Simulation summary

crystal, symmetry, theory, states at Fermi level [per eV per atom]
LaThBe₄C₄, "P4/mmm, No. 123", r²SCAN, 0.303